Calculations on La12ScCo7 intermetallic (space group R-3) with r2SCAN meta-GGA yield a nearest neighbours (La–Co) of 2.55 Å and a nearest neighbours (Sc–Co) of 2.56 Å.

With r2SCAN meta-GGA, we obtain for LaYAuZn (space group F-43m) a nearest neighbours (La–Zn) of 3.19 Å and a nearest neighbours (Y–Au) of 3.19 Å.

Calculations on CrMnFeGe (space group F-43m) with r2SCAN meta-GGA yield a nearest neighbours (Cr–Ge) of 2.54 Å, a nearest neighbours (Cr–Mn) of 2.54 Å and a nearest neighbours (Mn–Fe) of 2.54 Å.

With r2SCAN meta-GGA, we obtain for the scandium hafnium phosphide Sc3Hf5P8 (space group R-3m) a nearest neighbours (Hf–P) of 2.62 Å and a nearest neighbours (Sc–P) of 2.63 Å.

With r2SCAN meta-GGA, we obtain for the strontium copper gallium silicide SrCuGa2Si (space group Imm2) a nearest neighbours (Cu–Si) of 2.49 Å, a nearest neighbours (Ga–Si) of 2.51 Å and a nearest neighbours (Sr–Ga) of 3.24 Å.

With r2SCAN meta-GGA, we obtain for YNi4ZnGa2 (space group R-3m) a nearest neighbours (Ni–Zn) of 2.31 Å, a nearest neighbours (Ni–Ga) of 2.37 Å and a nearest neighbours (Y–Ni) of 2.91 Å.

Calculations on LaCoIn2 intermetallic (space group Cmcm) with r2SCAN meta-GGA yield a nearest neighbours (La–Co) of 2.25 Å and a nearest neighbours (Co–In) of 2.79 Å.

With r2SCAN meta-GGA, we obtain for Cu2Au7Al2 intermetallic (space group Immm) a nearest neighbours (Au–Al) of 2.58 Å and a nearest neighbours (Cu–Al) of 2.61 Å.

Calculations on the thallium calcium bromide Tl4CaBr6 (space group R-3c) with r²SCAN+rVV10 yield a nearest neighbours (Ca–Br) of 2.87 Å and a nearest neighbours (Tl–Br) of 3.28 Å.

Calculations on the calcium uranium hydride Ca2UH8 (space group Immm) with r2SCAN meta-GGA yield a nearest neighbours (H–H) of 2.12 Å, a nearest neighbours (U–H) of 2.21 Å and a nearest neighbours (Ca–H) of 2.25 Å.

Calculations on C15H9ClN4O (space group P-1) with r²SCAN+rVV10 yield a nearest neighbours (H–N) of 1.03 Å, a nearest neighbours (C–H) of 1.08 Å, a nearest neighbours (C–N) of 1.16 Å, a nearest neighbours (N–N) of 1.30 Å, a nearest neighbours (C–O) of 1.37 Å and a nearest neighbours (C–C) of 1.38 Å.

With r2SCAN meta-GGA, we obtain for the barium neodymium iridium oxide Ba3NdIrO6 (space group R-3c) a nearest neighbours (Ir–O) of 2.13 Å, a nearest neighbours (Nd–O) of 2.38 Å and a nearest neighbours (Ba–O) of 2.70 Å.

Calculations on C9H9Cl2N3O3S (space group P-1) with r²SCAN+rVV10 yield a nearest neighbours (H–N) of 1.03 Å, a nearest neighbours (C–H) of 1.08 Å, a nearest neighbours (C–N) of 1.31 Å, a nearest neighbours (C–C) of 1.38 Å, a nearest neighbours (O–S) of 1.46 Å and a nearest neighbours (C–Cl) of 1.73 Å.

With r2SCAN meta-GGA, we obtain for SrZn(AsO4)(OH) (space group P2_12_12_1) a nearest neighbours (H–O) of 0.98 Å, a nearest neighbours (As–O) of 1.69 Å, a nearest neighbours (Zn–O) of 1.94 Å and a nearest neighbours (Sr–O) of 2.49 Å.

Calculations on C11H9F3N4O2 (space group P-1) with r²SCAN+rVV10 yield a nearest neighbours (H–N) of 1.02 Å, a nearest neighbours (C–H) of 1.08 Å, a nearest neighbours (O–N) of 1.23 Å, a nearest neighbours (C–N) of 1.33 Å, a nearest neighbours (C–F) of 1.34 Å and a nearest neighbours (C–C) of 1.37 Å.

Calculations on Na4CuPt3O8 (space group C2/m) with r2SCAN meta-GGA yield a nearest neighbours (Cu–O) of 1.98 Å, a nearest neighbours (Pt–O) of 2.03 Å and a nearest neighbours (Na–O) of 2.22 Å.

Calculations on Ba2Pd2Al (space group C2/c) with r2SCAN meta-GGA yield a nearest neighbours (Pd–Al) of 2.57 Å and a nearest neighbours (Ba–Pd) of 3.30 Å.

Calculations on SrMgIn intermetallic (space group P4/nmm) with r2SCAN meta-GGA yield a nearest neighbours (Mg–In) of 3.00 Å and a nearest neighbours (Sr–In) of 3.53 Å.

With r2SCAN meta-GGA, we obtain for the scandium chromium hafnium sulfide ScCr2HfS6 (space group R3) a nearest neighbours (Cr–S) of 2.45 Å, a nearest neighbours (Hf–S) of 2.52 Å and a nearest neighbours (Sc–S) of 2.55 Å.

Calculations on Mn2VGa intermetallic (space group Fm-3m) with r2SCAN meta-GGA yield a nearest neighbours (Mn–Ga) of 2.62 Å and a nearest neighbours (Mn–V) of 2.62 Å.

With r2SCAN meta-GGA, we obtain for the cesium potassium gadolinium fluoride Cs2KGdF6 (space group I4/m) a nearest neighbours (Gd–F) of 2.22 Å, a nearest neighbours (K–F) of 2.58 Å and a nearest neighbours (Cs–F) of 3.09 Å.

With r2SCAN meta-GGA, we obtain for LaMgAg4Zn2 intermetallic (space group R-3m) a nearest neighbours (Mg–Ag) of 2.66 Å, a nearest neighbours (Ag–Zn) of 2.69 Å and a nearest neighbours (La–Ag) of 3.19 Å.

Calculations on the potassium silver fluoride K4AgF5 (space group I4/m) with r2SCAN meta-GGA yield a nearest neighbours (Ag–F) of 2.49 Å and a nearest neighbours (K–F) of 2.57 Å.

Calculations on the bismuth copper oxide Bi2Cu3O8 (space group P2_1/c) with r²SCAN+U yield a nearest neighbours (Cu–O) of 1.83 Å and a nearest neighbours (Bi–O) of 2.18 Å.